Simulation summary

compound; space group; case; method; remark; result
Zn₂ScAl₃O₈; Cm; -; DFT (PBE); doubtful; hole eff. mass (directional harmonic avg.) 2.120 m₀
ScAlO₃ (scandium orthoaluminate); R3c; uniaxially strained by +2% along [11̄00]; r2SCAN meta-GGA; -; "hole eff. mass (directional harmonic avg.) 1.078 m₀; E(ε) − E(0) 3.633 meV/atom; σ_uniaxial (tensile > 0) 5.883 GPa"
Zn4SeTe3; P-4m2; -; WC; -; hole eff. mass (directional harmonic avg.) 0.180 m₀
SnCdO₂; P4mm; -; r2SCAN+rVV10; -; hole eff. mass (directional harmonic avg.) 0.727 m₀
MgZnO2; R3m; -1.2% biaxial strain in the (0001) plane; r2SCAN meta-GGA; doubtful; hole eff. mass (directional harmonic avg.) 0.844 m₀
KBiZr₂O₆; P4/mmm; -; mBJ; doubtful; hole eff. mass (directional harmonic avg.) 2.041 m₀
KAlZr₂O₆; Amm2; -; DFT (PBEsol); doubtful; hole eff. mass (directional harmonic avg.) 2.454 m₀
ordered In₀.₂₅Ga₀.₇₅Se; P3m1; -; PBE+D3(BJ); -; "hole eff. mass (directional harmonic avg.) 0.170 m₀; G_Hill 18.51 GPa; Hill Young's modulus E_H 46.10 GPa; elastic stiffness constant C11 83.67 GPa; elastic stiffness constant C12 23.82 GPa"
In3Al2BN6; P31m; -; DFT (PBEsol); -; hole eff. mass (directional harmonic avg.) 0.381 m₀
HfZrTi₂O₈; I4̄m2; -; DFT (PBEsol); -; hole eff. mass (directional harmonic avg.) 3.402 m₀
HgGa2Te4; I-4; -; DFT-LDA; -; hole eff. mass (directional harmonic avg.) 0.139 m₀
MgSnO₂; Imma; -3.6% uniaxial deformation along [010], cell otherwise fixed; PBE+D3(BJ); -; "hole eff. mass (directional harmonic avg.) 0.419 m₀; E(ε) − E(0) 15.68 meV/atom; σ_uniaxial (tensile > 0) -8.676 GPa"